r2SCAN predicts that an O atom (bonded to 1 In and 3 Zn; 3.05 Å from the defect) at an O vacancy holding one H (charge +1; as H on metal; the missing O was bonded to 1 In and 3 Zn; nearest metals Zn at 1.7 Å, In at 2.2 Å, Zn at 2.4 Å, Zn at 2.5 Å and In at 3.3 Å) in amorphous In-Zn mixed oxide with a molar In-to-Zn ratio of 1:1 (remark: such values missed their lab check; a learned potential made the glass) has a ¹⁷O QCC (C_Q) of -2.40 MHz and a quadrupolar asymmetry of 0.82.
r2SCAN gives an O atom (bonded to 2 In and 1 Ga; 3.13 Å from the defect) at an O vacancy holding two H (charge +2; as one H on metal and a hydroxyl; the missing O was bonded to 3 In; nearest metals In at 1.8 Å, In at 2.3 Å, In at 2.3 Å, In at 3.2 Å and In at 3.6 Å) in amorphous phase of In-Ga-Zn-O with 10:1:1 cation stoichiometry (remark: such values missed their lab check; a learned potential made the glass) a ¹⁷O QCC (C_Q) of 4.59 MHz and a quadrupolar asymmetry of 0.69.
r2SCAN predicts that an O atom (bonded to 3 In and 1 Ga; to 2 In and 1 Ga without the defect; 3.84 Å from the defect) at an O vacancy (charge 0; the missing O was bonded to 1 In and 2 Ga; nearest metals Ga at 1.7 Å, Ga at 1.7 Å, In at 2.5 Å, In at 2.9 Å and Ga at 3.2 Å) in amorphous In-Ga mixed oxide with a molar In-to-Ga ratio of 1:1 (remark: such values missed their lab check; a learned potential made the glass) has a ¹⁷O QCC (C_Q) of -2.21 MHz and a quadrupolar asymmetry of 0.84.
r2SCAN predicts that an O atom (bonded to 3 In and 1 Zn at 1.93 to 2.26 Å) in amorphous phase of In-Ga-Zn-O with 5:1:3 cation stoichiometry (melt-quench model no. 4, without defects) (remark: such values missed their lab check; a learned potential made the glass) has a ¹⁷O QCC (C_Q) of 2.46 MHz and a quadrupolar asymmetry of 0.07.
r2SCAN predicts that an O atom (bonded to 1 In, 2 Ga and 1 Zn; 2.76 Å from the defect) at an O vacancy holding one H (charge -1; as H on metal; the missing O was bonded to 2 In and 1 Ga; nearest metals In at 1.9 Å, Ga at 2.1 Å, In at 2.3 Å, Zn at 2.7 Å and Zn at 3.2 Å) in amorphous phase of In-Ga-Zn-O with 2:1:1 cation stoichiometry (remark: such values missed their lab check; a learned potential made the glass; it may ionize in a larger cell; metals trap two of the electrons, and in HSE06 such forms are almost never as stable as charge +1) has a ¹⁷O QCC (C_Q) of -2.73 MHz and a quadrupolar asymmetry of 0.74.
HSE06 on r2SCAN geometries gives an O atom (bonded to 3 Ga; 3.68 Å from the defect) at an O vacancy holding one H (charge +1; as H on metal; the missing O was bonded to 2 Ga and 2 Zn; nearest metals Ga at 1.9 Å, Zn at 2.0 Å, Zn at 2.3 Å, Ga at 2.4 Å and Ga at 3.2 Å) in amorphous Ga-Zn mixed oxide with a molar Ga-to-Zn ratio of 5:1 (remark: such values missed their lab check; a learned potential made the glass) a ¹⁷O QCC (C_Q) of 6.14 MHz.
LAK on r2SCAN geometries predicts that an O atom (bonded to 1 In, 1 Ga and 2 Zn; 3.93 Å from the defect) at interstitial H (charge -1; as a hydroxyl; nearest metals Ga at 2.6 Å, Zn at 2.6 Å, Ga at 2.7 Å, Zn at 2.7 Å and In at 3.0 Å) in amorphous InGaZnO4 (cooled at 270 K/ps) (remark: such values missed their lab check; a learned potential made the glass; it may ionize in a larger cell; metals trap two of the electrons, and in HSE06 such forms are almost never as stable as charge +1; includes a lasting rearrangement of the glass) has a ¹⁷O QCC (C_Q) of 2.10 MHz.
r2SCAN predicts that an O atom (bonded to 3 Ga; 2.75 Å from the defect) (the higher in coupling of 2 such) at an O vacancy holding one H (charge -1; as H on metal; the missing O was bonded to 3 Ga; nearest metals Ga at 1.6 Å, In at 1.8 Å, Ga at 2.1 Å, Ga at 3.1 Å and Ga at 3.4 Å) in amorphous In-Ga mixed oxide with a molar In-to-Ga ratio of 1:5 (remark: such values missed their lab check; a learned potential made the glass; metals trap two of the electrons, and in HSE06 such forms are almost never as stable as charge +1) has a ¹⁷O QCC (C_Q) of 6.09 MHz and a quadrupolar asymmetry of 0.51.
r2SCAN with semicore states gives an O atom (bonded to 4 In at 2.10 to 2.27 Å) in amorphous phase of In-Ga-Zn-O with 4:1:1 cation stoichiometry (melt-quench model no. 3, without defects) (remark: such values missed their lab check; a learned potential made the glass) a ¹⁷O QCC (C_Q) of 1.51 MHz.
LAK on r2SCAN geometries predicts that an O atom (bonded to 4 Zn; 3.72 Å from the defect) at an O vacancy holding two H (charge 0; as two H on metals; the missing O was bonded to 2 In and 2 Zn; nearest metals Zn at 1.9 Å, Zn at 2.3 Å, In at 2.4 Å, In at 2.6 Å and Zn at 2.7 Å) in amorphous In-Zn mixed oxide with a molar In-to-Zn ratio of 1:3 (remark: such values missed their lab check; a learned potential made the glass; includes a lasting rearrangement of the glass) has a ¹⁷O QCC (C_Q) of -0.42 MHz.
r2SCAN with semicore states predicts that an O atom (bonded to 3 Ga at 1.85 to 2.09 Å) in Ga$_2$O$_3$ (amorphous) (melt-quench model no. 1, without defects) (remark: such values missed their lab check; a learned potential made the glass) has a ¹⁷O QCC (C_Q) of 5.04 MHz.
HSE06 on r2SCAN geometries gives an O atom (bonded to 1 In and 2 Ga at 1.80 to 2.19 Å) in amorphous phase of In-Ga-Zn-O with 2:2:1 cation stoichiometry (melt-quench model no. 5, without defects) (remark: such values missed their lab check; a learned potential made the glass) a ¹⁷O QCC (C_Q) of 5.29 MHz.
r2SCAN gives an O atom (bonded to 4 Zn; 3.48 Å from the defect) at an O vacancy (charge +2; the missing O was bonded to 1 Ga and 2 Zn; nearest metals Zn at 1.9 Å, Zn at 2.1 Å, Ga at 2.6 Å, Ga at 3.1 Å and Zn at 3.2 Å) in amorphous In-Ga-Zn oxide (In:Ga:Zn = 1:1:2) (remark: such values missed their lab check; a learned potential made the glass) a ¹⁷O QCC (C_Q) of -1.73 MHz and a quadrupolar asymmetry of 0.73.
r2SCAN gives an O atom (bonded to 1 In and 2 Ga; 3.56 Å from the defect) at an O vacancy holding one H (charge -1; as H on metal; the missing O was bonded to 1 In and 2 Ga; nearest metals Ga at 2.0 Å, In at 2.1 Å, Ga at 2.2 Å, Ga at 2.6 Å and Ga at 3.4 Å) in amorphous phase of In-Ga-Zn-O with 2:3:1 cation stoichiometry (remark: such values missed their lab check; a learned potential made the glass; it may ionize in a larger cell; metals trap two of the electrons, and in HSE06 such forms are almost never as stable as charge +1) a ¹⁷O QCC (C_Q) of 3.29 MHz and a quadrupolar asymmetry of 0.48.
HSE06 on r2SCAN geometries gives an O atom (bonded to 3 Ga; 1.85 Å from the defect) at interstitial H (charge +1; as a hydroxyl; nearest metals Ga at 2.3 Å, Zn at 2.4 Å, Ga at 2.5 Å, Zn at 2.7 Å and Ga at 2.9 Å) in amorphous phase of In-Ga-Zn-O with 1:2:1 cation stoichiometry (remark: such values missed their lab check; a learned potential made the glass; the sign means little, as η is near 1) a ¹⁷O QCC (C_Q) of -4.56 MHz.
r2SCAN predicts that an O atom (bonded to 4 In; 3.01 Å from the defect) at interstitial H (charge -1; as H on metal; nearest metals In at 1.8 Å, In at 2.0 Å, In at 3.1 Å, In at 3.4 Å and In at 3.4 Å) in In$_2$O$_3$ (amorphous) (remark: such values missed their lab check; a learned potential made the glass; usually not the lowest form at this charge; includes a lasting rearrangement of the glass) has a ¹⁷O QCC (C_Q) of -2.09 MHz and a quadrupolar asymmetry of 0.49.